Computed values

With AM05, we obtain for MgCd₃O₄ (P3m1) (remark: doubtful: the gap is so narrow that the bands may be inverted) a direction-averaged hole mass mh (harmonic mean) of 0.230 m_0.
Calculations on a (001) slab of FeAsS (P2₁/c) (thickness t = 10.5 Å) with PBEsol (remark: doubtful) yield a WF of 4.87 eV.
Calculations on a (112̄0) slab of WMo₆ (R3̄) (thickness t = 17.6 Å) with PBE yield a D(E) averaged from about 0.2 eV below to about 0.2 eV above EF of 0.673 states/eV per atom.
Calculations on Ti₂HfCN₂ (I4/mmm) with PBE yield a lowest Γ-point phonon frequency excluding acoustic modes (imaginary reported as negative) of 183.2 cm-1.